Simulation summary

| Compound | Case | Theory | Remark | Result |
|---|---|---|---|---|
| first transition state in the aqueous cleavage of the Si-O bond of Si(OH)3-OB(OH)3⁻ (a cluster model of borosilicate glass) by H2PO4⁻ | 3 further explicit waters, etchant at 1 mol/L, associative path; at this point: Si-O forms and H transfer | B3LYP-D4/C-PCM | continuum solvation is poor at so high a charge | Si-O distance (bond to the leaving group) 1.691 Å; magnitude of the imaginary frequency 709 cm-1; Si-O distance (forming bond) 1.943 Å; angle between the forming bond and the bond to the leaving group 87 degrees |
| the gas-phase protolysis SiCl(CH3)2(OCH3) + CH3OH → SiCl(CH3)(OCH3)2 + CH4 | - | ωB97X-D3(BJ) | - | Si-O distance (new bond in the first product) 1.62 Å; Si-O Mayer bond order (new bond in the first product) 1.24; Hirshfeld charge on the Si in the first product 0.47 e; H-C distance (new bond in the second product) 1.10 Å; H-C Mayer bond order (new bond in the second product) 1.00 |